Simulation summary

formula	symmetry	method	remark	result
Sc7PbB12Bi	P3m1	r2SCAN+rVV10	the magnetic order is undecided	maximum local magnetic moment 0.13 μ_B; saturation magnetization 0.02 T; abs(P(E_F)) 1 %
monoclinic K4Ce3O7(O2)	Cm, monoclinic	r2SCAN meta-GGA	-	theoretical density 4.41 g/cm^3; decomposition energy (negative if stable) 145 meV/atom; cohesive energy E_c 5.11 eV per atom
trirutile-type Al2TeO6	-	r2SCAN meta-GGA	-	optical dielectric constant calculated with r2SCAN 3.54
monoclinic Li3Cu2AlSi2S8	P2_1, monoclinic	HSE06 hybrid DFT	-	calculated band gap 2.13 eV